First-principles data

As measured, Pb (Fm-3m) has a mean surface energy of 0.62 J/m² (high temperature, printed temperature unit doubtful). Within DFT-PBE, the (0001) surface of hcp Pb (slab thickness = 11.7 Å) is found to have a surface energy of 0.24 J/m².
Within SCAN, the (100) surface of AlAsGa2Sb2 in Imm2 (slab thickness = 6.4 Å) (remark: doubtful: it includes the strain energy of another functional's geometry) is found to have a surface energy of 0.68 J/m².
As measured, W (Im-3m) has a mean surface energy of 2.9 J/m² (crystal-vapor). Within optB88-vdW, the (110) surface of W (slab thickness = 9.0 Å) (remark: doubtful: it includes the strain energy of another functional's geometry) is found to have a surface energy of 3.33 J/m².
The (100) surface of AsPRu in Pmn21 (slab thickness = 4.4 Å) was studied in MACE-MPA-0 (machine-learned potential), where its surface energy equals 1.36 J/m².
The (110) surface of HLi in Fm-3m (slab thickness = 14.1 Å) was studied in DFT-PBE, where its surface energy equals 0.81 J/m².
The (100) surface of ordered TaAs0.5P0.5 in Imm2 (slab thickness = 5.0 Å) was studied in DFT-r2SCAN (remark: doubtful: it includes the strain energy of another functional's geometry), where its surface energy equals 2.58 J/m².
Within DFT-PBEsol, the (0001) surface of D019 GaTi3 (slab thickness = 11.5 Å) is found to have a surface energy of 2.17 J/m².
The (10-10) surface of CNTi2 in R-3m (slab thickness = 4.3 Å) was studied in DFT-PBEsol, where its surface energy equals 4.12 J/m².